Simulation summary

Calculations on the Ni-Ag-Sn compound Ni3Ag3Sn2 (#6) (+1.6% [100] uniaxial strain) with DFT-PBEsol yield a calculated Eg of 0.00 eV.
With DFT-r2SCAN, we obtain for the Cr-Fe-Ni-Cu compound CrFeNiCu (#99) a mean density of states in a window of roughly ±0.2 eV centred on EF of 0.814 states/eV per atom, an avg. Fermi velocity vF of 2.749 10⁵ m/s, a spin polarization ratio near the Fermi energy of -10.29 % and a max. atomic spin moment ms of 2.886 μ_B.
Calculations on the zinc indium sulfide ZnIn2S4 (#39) with PET-OMat-S (machine-learned potential) yield a K0 of 33 GPa.
Calculations on CuAu-ordered Ga0.5Al0.5N with DFT-PBE yield a formation energy of -0.92 eV per atom.
With DFT-PBE, we obtain for Pr2Cr12Ni9C6 (Fm-3m) a lattice parameter a of 10.80 Å.
With DFT-PBEsol, we obtain for CuPt-ordered Ga2PAs (R3m) a lattice parameter a of 3.922 Å, a lattice parameter c of 19.22 Å, a density ρ of 4.772 g/cm^3, an average distance from each atom to its closest neighbor of 2.379 Å, a minimum distance from As to its nearest neighbors of 2.420 Å and a longest As–X distance (X = first-shell neighbor) of 2.447 Å.
With DFT-r2SCAN, we obtain for NiAg (R-3m) (+3% biaxial strain in the (11-20) plane) (remark: doubtful: it includes the strain energy of another functional's geometry) an energy relative to the unstrained structure of 31.61 meV/atom.
Calculations on a two-dimensional crystal of SbScSe2Te (under an in-plane biaxial strain of +2%) with DFT-HSE06 (remark: doubtful) yield an E_vac − E_CBM of 4.06 eV.
Calculations on the indium gallium aluminum nitride InGaAlN3 (#156) (under biaxial strain of +1.5% in the (11-20) plane) with PET-OMat-S (machine-learned potential) yield an energy relative to the unstrained structure of 6.159 meV/atom and an average in-plane stress (σxx + σyy)/2 (tensile > 0) of 6.159 GPa.
With DFT (LDA), we obtain for O4SiTi (#65) (under biaxial strain of +3% in the (001) plane) (remark: without LO-TO splitting) an ω_max(Γ) of 811 cm⁻¹.
With DFT-PBE, we obtain for the ruthenium niobium oxide RuNbO4 (#65) (under 5 GPa) a mean atomic volume of 11.2 Å^3/atom.
With DFT-PBEsol, we obtain for the indium aluminum nitride InAl2N3 (#186) ([1-100]–[0001] shear strain: +2.25%) a calculated Eg of 1.26 eV.